Calculated properties

| Compound | Space group | Method | Remark | Enthalpy of formation [eV atom⁻¹] |
|---|---|---|---|---|
| TaTiN2 | Pmma | r2SCAN meta-GGA | - | -1.3 |
| ZnAsSe | P-3m1 | HSE06 hybrid DFT | - | -0.4 |
| ZnSb2S | R3m | GAM | doubtful: it includes the strain energy of another functional's geometry | -0.2 |
| CsZnInBr5Cl | P1 | DFT (PBEsol) | - | -1.2 |